compound & symmetry & case & functional & remark & result \\
\hline
Ga2SiSe & I-42d, No. 122 & - & DFT (PBEsol) & without LO-TO splitting & ω_max(Γ) 402 cm^-1 \\
YAl4Sn & F-43m, No. 216 & neutral yttrium on the tin site, 48-site supercell, all Δμ = 0 relative to the elemental phases & optB88-vdW & doubtful: it includes the strain energy of another functional's geometry & defect formation energy -2.48 eV \\
LaBiO2Se & P21/m & - & LAK & doubtful: it includes the strain energy of another functional's geometry & formation energy -2.24 eV per atom \\
TaRh6Pt5(010) surface & Cmmm, No. 65 & d_slab = 11.6 Å & DFT-LDA & - & average DOS within approximately ±0.2 eV of the Fermi level 1.301 states/eV per atom \\